{"compound": "C10H6Br4Cl2CuN2", "space_group": "C2/c", "method": "HSE06", "max. abs. magnetic moment per Cu atom (within atomic spheres) [Bohr magnetons]": 0.68}
{"compound": "Y₈PdGa₂", "space_group": "C2/m, monoclinic", "method": "r2SCAN", "N(EF) [per eV per atom]": 0.75}
{"compound": "SnNbMoO6", "space_group": "P42nm", "method": "r2SCAN+U", "dE_g/dP [meV/GPa]": -13.2, "calculated band-gap deformation potential dE_g/d ln V [eV]": 2.79, "calculated slope of the minimum direct gap vs. ln(V/V0) [eV]": 2.76, "d ln M/d ln V": 0.15, "inverse volume compressibility [GPa]": 212}
{"compound": "K₂Np₂S₅", "space_group": "Cmce, orthorhombic", "method": "r2SCAN", "minimum Np–S interatomic distance [Å]": 2.70, "minimum K–S interatomic distance [Å]": 3.14}
{"compound": "Na₃Ce₂YSe₆", "space_group": "C2/m, monoclinic", "method": "r2SCAN+rVV10 shifted to the HSE06 gap", "optical absorption edge at 1 μm⁻¹ (direct transitions only) [eV]": 3.13, "calculated absorption threshold measured from the band-gap energy [eV]": 0.27, "optical absorption edge at 10 μm⁻¹ (direct transitions only) [eV]": 5.07, "direct contribution to the absorption coefficient at 589 nm [per μm]": 0.00, "theoretical maximum power conversion efficiency of a 0.5 μm thick solar cell from direct absorption [%]": 2.3}
{"compound": "orthorhombic zinc tin nitride", "space_group": "Pna2₁, orthorhombic", "method": "r2SCAN", "mean atoms-in-molecules (AIM) charge on Zn [e]": 1.12, "mean atoms-in-molecules (AIM) charge on Sn [e]": 2.01, "mean atoms-in-molecules (AIM) charge on N [e]": -1.57}
{"compound": "Ba₂Pt₄BiSb₃", "space_group": "P-4m2, tetragonal", "method": "r2SCAN+rVV10", "mass density [g/cc]": 11.1}
{"compound": "C15H13FN2O", "space_group": "P21", "method": "r2SCAN+rVV10", "N 2p orbital occupancy per atom": 3.8, "DOS-weighted average of E − E_VBM over occupied N 2p states [eV]": -4.24, "F 2p orbital occupancy per atom": 5.3, "DOS-weighted average of E − E_VBM over occupied F 2p states [eV]": -5.87}
{"compound": "MgAu2In2", "space_group": "Pmmn", "method": "r2SCAN", "reflectivity (450 nm) [%]": 63, "reflectivity (550 nm) [%]": 64, "reflectivity (633 nm) [%]": 68, "reflectivity (650 nm) [%]": 69}
{"compound": "inverse spinel nickel aluminate", "space_group": "Imma, orthorhombic", "method": "r2SCAN+U shifted to the HSE06 gap", "long-wavelength refractive index": 1.78, "ε_inf": 3.18, "real part of the complex refractive index at 589 nm": 1.80, "static electronic birefringence": 0.004, "Δn at 589 nm": 0.005, "Abbe number (νd)": 49, "experiment": "NiAl2O4 (Fd-3m): refractive index 1.875 (at 589 nm)"}
{"compound": "La₅AuZn₄", "space_group": "P4/mmm, tetragonal", "method": "r2SCAN", "minimum La–Zn interatomic distance [Å]": 3.22, "minimum La–Au interatomic distance [Å]": 3.26}
{"compound": "Cs2CrIF6", "space_group": "I4/mmm", "method": "HSE06", "max. abs. magnetic moment per Cr atom (within atomic spheres) [Bohr magnetons]": 2.40}
{"compound": "K₃CrS₄", "space_group": "Fmm2, orthorhombic", "method": "r2SCAN+rVV10", "remark": "elastically unstable", "C11 [GPa]": 38.5, "C12 [GPa]": 21.7, "C13 [GPa]": 15.9, "C22 [GPa]": 40.3, "C23 [GPa]": 4.2, "C33 [GPa]": 45.1}
{"compound": "La(SeO₄)F", "space_group": "C2/m, monoclinic", "method": "r2SCAN", "bulk modulus [GPa]": 56}
{"compound": "gamma0-lithium zinc silicate", "method": "r2SCAN", "m*_DOS (electrons) [m_e]": 0.48, "effective density of states in the conduction band at room temperature [cm⁻³]": 8.3e+18, "energy separation between the two lowest conduction bands [eV]": 1.36, "mh* [m_e]": 5.5, "density of states effective mass of holes [m_e]": 14, "effective density of states at the valence band edge at room temperature [cm⁻³]": 1.3e+21}
{"compound": "Cs₂CuF₅", "space_group": "P4/mmm, tetragonal", "method": "r2SCAN", "E_hull [meV atom⁻¹]": 0.0, "crystal binding energy relative to isolated atoms [eV per atom]": 3.65, "mass density [g/cc]": 4.16}
{"compound": "RbZn2F6", "space_group": "P-31m", "method": "r2SCAN", "bare Drude plasma energy [eV]": 0.35, "minimum principal-axis bare plasma energy ħω_p,min [eV]": 0.07, "position of the lowest plasmon resonance [eV]": 0.80, "width of the transparent region above the plasmon frequency [eV]": 0.34, "solar absorptance of an opaque sample [%]": 82, "VLT (10 nm film) [%]": 81}
{"compound": "Tl₂SrPuSe₄", "space_group": "P2/m, monoclinic", "method": "r2SCAN+rVV10", "splitting between the top valence band and the next same-spin band [eV]": 0.26}
{"compound": "Hg₅I₂", "space_group": "C2/m, monoclinic", "method": "r2SCAN+rVV10", "C11 [GPa]": 67.1, "C12 [GPa]": 13.6, "C13 [GPa]": 13.9, "C22 [GPa]": 31.9, "C23 [GPa]": 12.5, "C33 [GPa]": 31.8}
{"compound": "CdBeSe₂", "space_group": "Pmn2₁, orthorhombic", "method": "HSE06", "calculated Eg (direct) [eV]": 2.40, "calculated band gap including spin-orbit coupling [eV]": 2.35}
{"compound": "BaAl3", "space_group": "P63/mmc", "method": "r2SCAN", "calculated band gap [eV]": 0.0}
{"compound": "SrPdCuGa2", "space_group": "P4/nmm", "method": "r2SCAN", "enthalpy of formation [eV per atom]": -0.5}
{"compound": "C₁₆H₂₂Ce₂O₁₄P₄", "space_group": "P-1, triclinic", "method": "r2SCAN+rVV10", "enthalpy of formation [eV per atom]": -1.0}
{"compound": "NdBr₂Cl", "space_group": "Cmcm, orthorhombic", "method": "r2SCAN+rVV10", "electron effective mass along the b axis [m_e]": 1.1, "electron m* (∥ a) [m_e]": 1.2, "me* along c [m_e]": 1.5}